First-principles data

Q: What does vdW-DF3-opt2 give for Pb4SnSTe4 in Cm (remark: doubtful)?
A: The electron effective mass m* is 0.12 m0.

Task: estimate the SCAN+rVV10 result for neutral In_i in InNiRbCl6 in P312 (27 atoms/cell).
Answer: calculated largest gap near E_F 2.281 eV and calculated energy separation between the highest filled and lowest empty states 0.000 eV

Q: What does HSE12 give for the (001) surface of Mo2TaTi in Cmcm (film 6.7 angstroms in thickness)?
A: The workfunction is 4.9 eV.

Q: What does r²SCAN give for Co_Ru in RuLaCa2O6 in R-3 (1 out of 4) (remark: doubtful: the moment doesn't fit the electron count, so bands are partly filled on this k-mesh)?
A: The total spin moment per cell is 10.58 μ_B and the maximum atom-resolved spin moment is 2.059 μ_B.

Q: What does r²SCAN give for Lu_Ti in L12 Ir3Ti (1 out of 8)?
A: The density of electronic states g(E) within roughly 0.4 eV on either side of the Fermi level is 0.754 states/eV per atom.

Q: What does HISS+SOC give for the (010) surface of ZnInNO in Pmc21 (11.6 Å film)?
A: The calculated band gap is 1.6 eV.

Q: What does r²SCAN give for Mn_V in GaV2C in P6_3/mmc (1 out of 16)?
A: The lattice parameter a is 2.920 Å, the c-axis lattice parameter is 12.76 Å, the mean distance between the dopant and its 3 nearest neighbours is 2.040 Å and the relative variation of the volume per atom is 0.088 %.

Q: What does optB88-vdW give for Ti3Se in Pm-3n?
A: The density of electronic states g(E) within roughly 0.4 eV on either side of the Fermi level is 1.354 states/eV per atom.

Q: What does GGA-PBEsol give for Rh6Ti9Ta in Cmmm (small pair separation) (remark: doubtful)?
A: The pair association energy (negative favors association) is -0.024 eV.

Task: estimate the r²SCAN result for neutral Mg_Pt (next to 4 Mg and 5 Sc) in Pt2Sc3Mg in Pmc2_1 (24-site supercell, all Δμ = 0 relative to the elemental phases).
Answer: formation energy 3.6 eV

Q: What does r²SCAN give for the (101) surface of In2Ni4Sr in I4/mcm (film 8.3 angstroms in thickness)?
A: The density of electronic states g(E) within roughly 0.2 eV on either side of the Fermi level is 0.797 states/eV per atom.

Task: estimate the r²SCAN result for Hf_In in GaIn2As2Sb in I-4m2 (1 out of 10).
Answer: lattice parameter a 4.316 Å, c-axis lattice parameter 18.52 Å, mean distance between the dopant and its 4 nearest neighbours 2.683 Å and relative variation of the volume per atom 0.517 %

Q: What does r²SCAN give for the (110) surface of half-Heusler SnCoTa (film 8.3 angstroms in thickness)?
A: The mean NN distance is 2.458 Å, the slab thickness between the outermost nuclei is 6.764 Å and the smallest interatomic separation is 2.366 Å.

Q: What does LAK give for a neutral Zn vacancy (next to 4 Hf and 4 Zn) in HfPdZn2 in F-43m (32-atom cell)?
A: The density of electronic states g(E) within roughly 0.4 eV on either side of the Fermi level is 0.428 states/eV per atom.

Q: What does MS-B86bl give for Nb2Ba3S7 in I4/mmm?
A: The density of electronic states g(E) within roughly 0.4 eV on either side of the Fermi level is 0.262 states/eV per atom.

Q: What does SCAN give for TaSi4C5 in P3m1?
A: The density of electronic states g(E) within roughly 0.4 eV on either side of the Fermi level is 0.184 states/eV per atom.

Q: What does HISS+SOC give for VFr2OF5 in I4mm?
A: The calculated minimum direct band gap is 5.641 eV.

Q: What does r²SCAN give for Se substituting for S (next to 1 Cd and 3 Hg) in MgCdHg6S8 in P-42m (1 in 16)?
A: The energy of substitution is 0.0 eV.

Task: estimate the r²SCAN result for Hf_Ti in Mo2VTiO6 in R3 (1 out of 4) (remark: doubtful).
Answer: total spin moment per cell 6 μ_B and maximum atom-resolved spin moment 1.918 μ_B

Task: estimate the MS1 result for a slab cut parallel to the (11-20) plane of BaGeAs (thickness of about 9 Å, with substitution of the outermost As by P).
Answer: calculated band gap 0.0 eV

Task: estimate the vdW-DF2 result for VS2H in R3m.
Answer: mean atomic volume 15 Å3/atom

Q: What does WC give for the (001) surface of WTiSi4 in C2/m (film 14.1 angstroms in thickness) (remark: doubtful: it includes the strain energy of another functional's geometry)?
A: The surface energy σ is 1.6 J m⁻².

Q: What does r²SCAN give for As_Se (next to 1 Y) in InYBa2Se5 in P2_1 (1 out of 20)?
A: The total spin moment per cell is 1 μ_B and the maximum atom-resolved spin moment is 0.485 μ_B.

Q: What does PET-OMat-S (machine-learned potential) give for the (100) surface of ScSrAs in P4/nmm (film 10.6 angstroms in thickness)?
A: The surface energy σ is 0.6 J m⁻².